Calculated properties

formula  system  theory  remark  isotropic ²⁹Si hyperfine coupling a [MHz]  axial ²⁹Si hyperfine coupling b (A∥ = a + 2b) [MHz]
Si  substitutional Sb dopant complexed with the vacancy (Sb_{Si}–Vac_{Si}), charge -2, spin 1/2, about D3d symmetry, nucleus: Si with 3 Si at 2.34 to 2.39 Å and 1 Sb at 2.82 Å, with the most spin, mean of 6 alike  PBEsol on HSE06 geometries  probably depends on the cell's size; sensitive to the k-mesh; rough, as it's sensitive to the k-mesh; the isotropic part lacks core polarization  -26.7  -4.73